Simulation summary

PBEsol gives ordered SrMg$_{0.5}$Zn$_{0.5}$ (Cmmm) a volume per atom of 31.4 Å3/atom.
LDA predicts that PdAg$_3$Zn$_4$ (P4/mmm) has a volume per atom of 14.3 Å3/atom.
SCAN+rVV10 gives TaWMo$_2$S$_8$ (P3m1) a volume per atom of 18.4 Å3/atom.
r²SCAN gives AgCuF6 (R-3) (remark: doubtful) a lattice parameter a of 5.025 Å and a unit-cell parameter c of 13.69 Å.